Q: What does CCSD(T)//ωB97X-D3(BJ) give for the gas-phase dissociative ionization e⁻ + BHMeCl → BHMe⁺ + Cl + 2 e⁻ (remark: not checked against measurements)?
A: The thermochemical threshold E<sub>th</sub>(0 K) is 12.30 eV.